DD-PBE0 gives N_O in low-density a-InGaZnO$_4$ (5.24 g/cm³) (O site, originally CN = 4 with r(O–Zn) = 2.02, 2.04 Å and r(O–In) = 2.22, 2.23 Å, E$_C$ − E$_F$ = 0, w.r.t. ½N$_2$ and ½O$_2$) (remark: a learned potential made the glass; not checked against measurements, and a related check on crystals missed; a single hole may be bound too weakly; one site in one model) a defect formation energy E^f[X^q] for q = 0 of 4.87 eV.
RPBE//rev-vdW-DF2 predicts that CCHCHCC/Ru(10$\bar{1}$1) (remark: the same calculation in rev-vdW-DF2 missed its lab check) has a ΔE$_{form}$ (ref. CH$_4$(g) and H$_2$(g)) of 6.09 eV.
RPBE//rev-vdW-DF2 predicts that Mo(cyclo[C(CH2CH2)CHCHCHCH])(EtCp) adsorbed on Mo(110) (remark: the same calculation in rev-vdW-DF2 missed its lab check) has a formation energy, ΔE$_{form}$, using solid Mo, CH$_4$ gas and H$_2$ gas as references of 15.65 eV.
r²SCAN+rVV10//rev-vdW-DF2 predicts that BO/Ir(111) (remark: the same calculation in rev-vdW-DF2 missed its lab check) has a formation energy (gas-phase references: BH$_3$, H$_2$O, H$_2$) of -2.09 eV.
RPBE//rev-vdW-DF2 predicts that CH$_2$CHCH on Si-terminated tetragonal MoSi$_2$(112) (remark: the same calculation in rev-vdW-DF2 missed its lab check) has a ΔE$_{form}$ (ref. CH$_4$(g) and H$_2$(g)) of 3.32 eV.
RPBE//rev-vdW-DF2 predicts that atomic P adsorbed on Rh(111) (remark: the same calculation in rev-vdW-DF2 missed its lab check) has a ΔE$_{form}$ (ref. PH$_3$(g) and H$_2$(g)) of -1.78 eV.
DD-PBE0 predicts that substitutional F at the O site in a-InGaZnO with In:Ga:Zn = 1:1:2 (fourfold O site in the pristine host with Ga at 1.83 Å and Zn at 1.95, 1.97 and 2.05 Å, E$_F$ = E$_C$, ½F$_2$ and ½O$_2$ as references) (remark: a learned potential made the glass; not checked against measurements; one site in one model) has a defect formation energy E^f[X^q] for q = +1 of 0.10 eV and a defect formation energy E^f[X^q] for q = -1 of 0.65 eV.
HSE06 gives substitutional F at the O site in amorphous In$_2$O$_3$ (O site, host d(O–In) = 2.13, 2.14, 2.31, 2.34 Å, E$_F$ = E$_{CBM}$, μ = ½E(F$_2$) and ½E(O$_2$)) (remark: a learned potential made the glass; not checked against measurements; one site in one model) a defect formation energy E^f[X^q] for q = +1 of -1.19 eV.
r²SCAN+rVV10//rev-vdW-DF2 gives dmap adsorbed on Ni(111) (dmap: 1-dimethylamino-2-propoxide) (remark: the same calculation in rev-vdW-DF2 missed its lab check) an E$_{form}$ using CH$_4$, H$_2$O, NH$_3$ and H$_2$ gases as references of 3.11 eV.
r²SCAN predicts that substitutional N at the O site in a-InGaZnO with In:Ga:Zn = 4:2:3 (on a threefold O site with In neighbors at 2.07, 2.10 and 2.17 Å in the pristine host, Fermi energy at the conduction band edge, with respect to ½N$_2$ and ½O$_2$) (remark: a learned potential made the glass; not checked against measurements, and a related check on crystals missed; a single hole may be bound too weakly; one site in one model) has a defect formation energy E^f[X^q] for q = 0 of 4.64 eV.